Computed values

| formula | symmetry | system | method | result | measured |
|---|---|---|---|---|---|
| tetragonal GaPd2Ta | P4/mmm | - | OFR2 | formation enthalpy -0.42 eV per atom | - |
| zincblende AsGa | - | +3.6% [111] uniaxial strain | hybrid DFT (HSE06) | calculated energy band gap 1.02 eV | unstrained AsGa (sphalerite, F-43m): band gap 1.43 eV (at Γ) |